Measurements on Li3Au (Fm-3m) find a = 6.302 Å (Fe3Al type (D0_3)). With PBEsol, we obtain for Li<sub>3</sub>Au [Fm-3m, cubic] a lattice constant a of 6.219 Å, a density of 6.016 g/cm³ and a mean distance to the nearest neighbour of 2.693 Å.